Calculated properties

- reactant complex (RC) of the protolysis AlH(CH$_3$)$_2$(g) + N$_2$H$_4$(g) → AlH(NH$_2$NH)(CH$_3$)(g) + CH$_4$(g), singlet state: r2SCAN-D4//ωB97X-D3(BJ) (remark: not checked against measurements) enthalpy at 298 K relative to the separated reactants -114.4 kJ/mol
- product complex of the gas-phase silylation Ru(acac)2(CO)2 + Si2H6 → Ru(SiH3)(acac)(CO)2 + SiH3OC(CH3)(CHC(CH3)(O)), singlet; acac: acetylacetonate: ωB97M-V//ωB97X-D3(BJ) (remark: not checked against measurements) enthalpy at 298 K relative to the separated reactants -76.7 kJ/mol
- reactant complex of the gas-phase oxidative addition Ru(dmbd)(CO)2 + HCl → RuH(dmbd)Cl(CO)2, singlet; dmbd: 2,3-dimethylbutadiene: PBE0-D3(BJ)//ωB97X-D3(BJ) (remark: not checked against measurements) enthalpy at 298 K relative to the separated reactants -41.9 kJ/mol
- reactant complex (RC) of the protolysis Zn(C$_2$H$_5$)$_2$(g) + CH$_3$OH(g) → Zn(C$_2$H$_5$)(CH$_3$O)(g) + C$_2$H$_6$(g), singlet state: ωB97M-V//ωB97X-D3(BJ) (remark: not checked against measurements) enthalpy at 298 K relative to the separated reactants -30.9 kJ/mol